Calculated properties

At the r2SCAN ΔSCF on r2SCAN+rVV10 geometries level, a Co atom (in C2CoNO3; bonded to N and 2 C, and to O of the surface) of the adsorbed product of the step Co(CO)3(NO) → Co(CO)2(NO)* + CO on HfO2(-111) (monoclinic, hydroxylated, 2.3 terminal OH nm⁻² + 2.3 bridging OH nm⁻²) (surface concentration Γ = 0.76 nm⁻²) (remark: not checked against measurements; the product may have lower forms; less sure for a transition metal in a compound) shows an initial-state part of the Co 2p3/2 shift (relative to Co bonded to N and 3 C in gaseous Co(CO)3(NO)) of -0.89 eV.